DFT results

crystal  space group  system  method  result
(111) Sc6Ru7Al16 surface  Fm-3m  outermost layer 3 Al, subsurface Ru4Al2 and, on the other side, outermost layer 3 Sc, subsurface 3 Al  DFT-r2SCAN  mean E_surf 1.79 J/m2; isotropic part of the mean tensile surface stress 1.6 N/m
(10-11) GaAlO3 surface  R32  outermost layer O, subsurface Al and, on the other side, outermost layer O, subsurface Ga, O and Ga  DFT-r2SCAN  mean E_surf 1.98 J/m2; height of occupied surface states above the valence-band maximum (VBM) 1.02 eV; bulk CBM minus lowest unoccupied surface-state energy 0.63 eV; isotropic part of the mean tensile surface stress 0.5 N/m
(1-10) Al11O15N surface  P1  outermost layer half a layer of Al, subsurface Al3O7N and, on the other side, outermost layer half a layer of Al, subsurface Al4O8  DFT-r2SCAN  mean E_surf 1.83 J/m2; isotropic part of the mean tensile surface stress 0.9 N/m
Nd2Mn3Sb4S12  P-1  (01-1) surface, ending in S over Sb and, on the other side, ending in S over S  DFT-r2SCAN  mean E_surf 0.36 J/m2; bulk CBM minus lowest unoccupied surface-state energy 0.92 eV; isotropic part of the mean tensile surface stress 0.5 N/m